First-principles data

Formula, Space group, Case, Theory, Remark, Result
Ru(0001) with 4.0 Cl/nm² on the terrace, -, "etch step *RuO2 + *Cl → RuO2Cl(g) (the Ru is an adatom, and takes Cl from the terrace), 1.01 nm² cell", r2SCAN+rVV10, -, zero-point vibrational energy correction to the activation barrier -0.01 eV
clean molybdenum (110) surface, -, "ordered monolayer of the amine C4H11N (R-NH2 → RNH2*, R = butyl), 4.09 molecules per nm², 2 per cell", optB88-vdW on rev-vdW-DF2 geometries, this kind of calculation missed its lab check; such changes were mostly too negative; noisy by about 0.05 eV, work function change upon coating -2.50 eV
amorphous SiO₂ surface bearing 4.1 OH groups per nm², -, "reaction Ru(tmm)(CO)3 → Ru(tmm)(CO)2* + CO (Ru(tmm)(CO)3 = tricarbonyl(trimethylenemethane)ruthenium) at a full inhibitor layer of 1,3-dimethylimidazol-2-ylidene (bound by IMe + H* → C5H9N2*; 0.7 per nm²), 1.45 nm² cell, gas at 10 Pa", transition-state theory on HSE06-D3(BJ)//r2SCAN+rVV10, "not checked against measurements; from a constrained structure, not a true saddle; one patch of a glass that a learned potential made; the slab has a lower form; with estimated vibrations", "Arrhenius activation energy Ea with the adsorbed state as initial state, T = 250 °C 1.69 eV; log10 of the rate constant from the adsorbed state in s⁻¹ at 250 °C -4.4; log kb (base 10, backward reaction, s⁻¹) at 250 °C 5.2; log10 of the reactive sticking coefficient at 250 °C -15.9"
surface reaction Rh(CH₂CHCH₂)₃_ads → Rh(CH₂CHCH₂)₂_ads + CH₂CHCH₂_ads over Rh(111), -, -, r2SCAN+rVV10//rev-vdW-DF2, this method puts whole depositions too far uphill; the slab's lower magnetic state isn't used, "energy change of the surface reaction, each species adsorbed on its own -2.80 eV"
low-density amorphous InGaZnO₄ (4.75 g/cm³), -, "O atom (bonded to 3 Ga at 1.84 to 1.92 Å), defect-free, quenched sample 7", r2SCAN with semicore states, such values missed their lab check; a learned potential made the glass, ¹⁷O quadrupole coupling constant (C_Q) 5.67 MHz
Pbca-phase HfO₂:Si (Si on 3.12% of cation sites) containing uncompensated vacancies on 1.56% of O sites, -, "stress-free, one quasi-random Hf31SiO63 cell", r2SCAN+rVV10, -, unit-cell volume per cation site 32.93 Å³
O on N's site in a stack of amorphous SiO₂ between TiN(001) electrodes with 1.7 more O per nm², -, "4.2 Å inside the electrode from interface 2, at a site bonded to 6 Ti, 8.6×10¹³ per cm²", HSE, one site in one model, charge state of the O atom by Bader charge partitioning -1.49 e
the reaction Sc(C2H5)Cl2* → Sc(C2H4)Cl2* + H* on Al/Sc-terminated Al3Sc(111), -, -, RPBE//rev-vdW-DF2, this method puts whole depositions too far uphill, "energy change of the surface reaction, each species adsorbed on its own 0.34 eV"
lone Re adatom at an A-type step edge on the Re(0001) surface, -, -, transition-state theory on r2SCAN+rVV10, this method missed its lab check on barriers, single-path rate of adatom descent at the step via the hopping mechanism at 25 °C 1.7e-12 s⁻¹; single-path rate of adatom descent at the step via the hopping mechanism at 100 °C 1.3e-07 s⁻¹; single-path rate of adatom descent at the step via the hopping mechanism at 250 °C 0.048 s⁻¹; single-path rate of adatom descent at the step via the hopping mechanism at 400 °C 59 s⁻¹
the gas-phase reaction Al(C2H5)2Br → AlH(C2H5)Br + C2H4, -, -, r2SCAN+rVV10//PBE0-D3(BJ), the same calculation in ωB97M-V missed its lab check, ΔrH(298 K) 133.3 kJ/mol
the aqueous cleavage of the Si-O bond of SiF3-OGe(OH)3 (a cluster model of SiGe's oxide) by OH⁻, -, "3 further explicit waters, etchant at 1 mol/L, associative path", PBE0-D3(BJ)/SMD//B3LYP-D4, this method missed its lab check, "Gibbs free energy of the reactant complex relative to the separated reactants at 25 °C -23.4 kJ/mol; Gibbs energy of activation for TS1 measured from the separated reactants (Si-O formation and H transfer, 25 °C) -4.8 kJ/mol; ΔG(INT1, adduct) at 25 °C relative to separated reactants -79.7 kJ/mol; free energy of the second transition state (formation of the Si–O bond) relative to the isolated reactants at 25 °C -39.7 kJ/mol; free energy of intermediate 2 (an adduct) with respect to the isolated reactants at 25 °C -39.4 kJ/mol; free energy at 25 °C of the third activated complex (3 hydrogen transfers) with the separated reactants taken as zero -18.6 kJ/mol"
Si₀.₅Ge₀.₅(100) 2×1 with a single H bonded to each dimer atom, -, "etch step (*Ge)2(*SiH)GeH + HF(g) → (*Ge)(*SiH)GeHF + *GeH (HF breaking the Ge-Ge back bond), 1.22 nm² cell", rev-vdW-DF2//r2SCAN+rVV10, not checked against measurements; one random arrangement of the alloy, reactant adsorption energy before reaction (negative means binding) -0.18 eV; reaction energy from the separated reactants to the product 0.34 eV
"clean Si(001)-2×1, with one As atom just under the site", -, "reaction BH3(g) → BH2* + H* (dissociative adsorption) at the two atoms of one dimer (bare Si and bare Si), 2.36 nm² cell", HSE06-D3(BJ)//r2SCAN+rVV10, not checked against measurements; its electronic state is in doubt, reactant adsorption energy (negative if bound) -2.04 eV; reaction energy relative to the separated reactants -1.83 eV
a free-standing (0001) film of 3 cation layers cut from wurtzite (P63mc) GaN, -, "bare, faces named by its polarization as cut", r2SCAN on r2SCAN+rVV10 geometries, "not checked against measurements; the film left that phase as it relaxed, and what it became depends on the search", "slab energy in excess of the bulk crystal divided by the total area of both surfaces 1.924 J m-2; energy relative to bulk wurtzite (P63mc) 703.1 meV per cation; difference in vacuum energy level, positively poled face minus negatively poled face 0.00 eV"
wurtzite AlN with In on 16.7% of the cation sites, -, "(0001) film at -2% biaxial strain, one quasi-random Al40In8N48 cell", LDA, not checked against measurements, √(C33^D/ρ) 9.85 km/s
"Ca and Hf co-doped wurtzite AlN (8.33% and 8.33% of cation sites, respectively)", -, "(0001) film at -1% biaxial strain, one quasi-random Al40Ca4Hf4N48 cell", r2SCAN+rVV10, not checked against measurements, clamped static relative permittivity perpendicular to the c axis 8.59; static dielectric tensor component ε33 at fixed strain 10.67
InAs(110) clean surface, -, "reaction Hf(NMe2)4 → Hf(NMe2)3* + NMe2* (dissociative adsorption), 1.57 nm² cell", HSE06-D3(BJ)//r2SCAN+rVV10, not checked against measurements, "reactant adsorption energy (negative if bound) -2.09 eV; energy of reaction from isolated reactants to product, at the best site identified -1.33 eV"
amorphous Si₃N₄ surface with 4.3 NH₂ nm⁻² and 4.3 NH nm⁻², -, "reaction BuNH2 → C4H10N* + H* (by N-H scission, opening one of the surface's Si-N bonds; BuNH2 = butylamine), 1.16 nm² cell, gas at 10 Pa", transition-state theory on rev-vdW-DF2//r2SCAN+rVV10, "this method missed its lab check on sticking probabilities; its edge-sharing tetrahedra may be unusually reactive; one patch of a glass that a learned potential made; the product can fall back, so it assumes a further step that takes 1 s; the slab has a lower form; with estimated vibrations", "log10 of the net rate per site in s⁻¹ at 150 °C, ignoring competing reactions -10.6; log10 of the net rate per site in s⁻¹ at 250 °C, ignoring competing reactions -10.2; log10 of the net rate per site in s⁻¹ at 350 °C, ignoring competing reactions -10.9; log10 of the net rate per site in s⁻¹ at 450 °C, ignoring competing reactions -11.4"
4H-SiC, -, "vacancy–nitrogen defect pair (v_C–N_C), 4H polytype, charge 0, spin 1/2, on the hexagonal site of C and the quasi-cubic site of C, about Cs symmetry, nucleus: C with 4 Si at 1.87 to 1.89 Å, 1.88 Å from the atom with the most spin, mean of 2 alike", DD-PBE0 on HSE06 geometries, -, isotropic HFCC for ¹³C 6.44 MHz; dipolar ¹³C hyperfine coupling constant T (A∥ = a_iso + 2T) 2.01 MHz; N↑ − N↓ in the atom's Voronoi cell 0.018 electrons
diamond cubic Si, Fd-3m, "Mg on Si's site, charge 0, spin 1, about C3v symmetry, nucleus: Si with 4 Si at 2.35 to 2.36 Å, 5.81 Å from the atom with the most spin, mean of 6 alike", HSE, the isotropic part lacks core polarization, ²⁹Si HFC Axx (principal value of smallest magnitude) -1.68 MHz; middle principal silicon-29 HFC value by magnitude -1.85 MHz; ²⁹Si HF tensor principal value Aii (largest in magnitude) -5.16 MHz
clean NiAl(110) surface, -, "C atom (in C2H6ClSi; bonded to 3 H and Si; one of 2 alike) of reacted SiMe2Cl2 (split into C2H6ClSi (on Al and Ni) and Cl (on Al and Ni)), coverage 1.08 per nm²", r2SCAN ΔSCF on r2SCAN+rVV10 geometries, "its lab check passed, but had no case like this; other products may be lower", "C 1s binding energy (referenced to the Fermi level, calibrated to one measured line) 283.76 eV"
Ge–Si bond cleavage in GeH(OH)₂-SiH₃ (a cluster model of SiGe) by OH⁻ in aqueous solution, -, "3 further explicit waters, etchant at 1 mol/L, associative path", PBE0-D3(BJ)/SMD//B3LYP-D4, this method missed its lab check; the change with temperature is unreliable; ωB97M-V's barriers for Ge and SiGe are far above those from measured etch rates, "log10 k (Eyring, per bond, k in s⁻¹, 80 °C, 1 M etchant) -0.6"
[GeF₆]²⁻ anion in water, -, "octahedral, singlet", B3LYP-D4/C-PCM with 12 explicit outer waters, -, mean length of the Ge–F bonds 1.829 Å; number of solute–outer water hydrogen bonds with the solute as donor 0.00; number of H-bonds accepted from outer-shell waters 7
pair of neutral Rb and Os atoms in vacuum, -, "lowest electronic state found, relative to the separate atoms", scalar-relativistic CCSD(T), "not checked against measurements; lacks spin-orbit coupling, which matters here", E_int at R = 1.8 Å 6.129 eV; E_int at R = 2.2 Å 0.727 eV; E_int at R = 2.4 Å -0.261 eV; E_int at R = 2.6 Å -0.823 eV
gaseous CoH(chd), -, "name: (1,3-cyclohexadiene)hydridocobalt", r2SCAN-D4//ωB97X-D3(BJ), not checked against measurements, "vertical IE 7.60 eV; ionization energy (adiabatic, cation rearranged) 6.88 eV; EA_vert 0.41 eV"
Ag at the coincidence interface of Cu(111) with O-terminated α-quartz SiO2(0001), -, "substituting on the most open Cu site, one solute atom per 0.66 nm², matched at 4:1 surface cells, rotated by 0°, SiO2 strained by 2.8% and 2.8%", r²SCAN, "not checked against measurements; an idealized interface, with no sites tried inside the SiO2", segregation energy ΔE_seg from a bulk Cu substitutional site (negative if bound) 0.41 eV
gaseous HCN, -, name: hydrogen cyanide, ωB97M-V//ωB97X-D3(BJ), -, cation relaxation energy (E_relaxed − E_neutral geometry) -0.20 eV
gaseous IrS3, -, name: iridium trisulfide, CCSD(T)//ωB97X-D3(BJ), not checked against measurements, vertical IE 8.38 eV; EA_vert 3.09 eV; adiabatic electron affinity 3.20 eV; VDE (anion) 3.25 eV
gaseous MoCl2(OMe)⁺, -, "triplet, cation of: dichloro(methoxo)molybdenum", B2GP-PLYP-D3(BJ)//ωB97X-D3(BJ), "the singlet is spin-contaminated, so the true gap is probably about twice this", E(singlet) − E(triplet) 0.26 eV
gas-phase reaction Mn(MeCp)(CO)3 + HF → MnF(CO)3 + MeCpH, -, -, transition-state theory on ωB97M-V//PBE0-D3(BJ), "not checked against measurements; the saddle lies below the separated products; unsure, as CCSD(T) disagrees; the barrier from the reactants' complex may be much higher", log10 of the rate per molecule in s⁻¹ at a co-reactant partial pressure of 100 Pa and 200 °C -14.2; log10 of the rate per molecule in s⁻¹ at a co-reactant partial pressure of 100 Pa and 300 °C -11.2; log10 of the rate per molecule in s⁻¹ at a co-reactant partial pressure of 100 Pa and 400 °C -9.0
a-In-Ga-O (cation ratio In:Ga = 2:1), -, "In atom (with a share of the trapped electrons; neighbours O at 2.08, 2.13, 2.19, 2.29 and 2.42 Å; nearest metal In at 3.03 Å; 2.13 Å from the defect) at an O vacancy (charge 0; the missing O was bonded to 4 In; nearest metals In at 1.9 Å, In at 2.1 Å, In at 2.2 Å, In at 2.6 Å and In at 3.6 Å)", HSE06 ΔSCF on r2SCAN geometries, not checked against measurements; a learned potential made the glass; it may ionize in a larger cell, XPS chemical shift ΔEb of the In 3d level relative to its mean in the defect-free film -0.51 eV
gaseous W(C6H6)(CO)2, -, name: (benzene)dicarbonyltungsten, ωB97M-V//ωB97X-D3(BJ), -, contribution of tungsten 5d atomic orbitals to the molecular orbital that loses an electron on vertical ionization 69 %; contribution of carbon 2p atomic orbitals to the molecular orbital that loses an electron on vertical ionization 15 %; contribution of oxygen 2p atomic orbitals to the molecular orbital that loses an electron on vertical ionization 11 %; RMS radius of the vertically ionized orbital 1.8 Å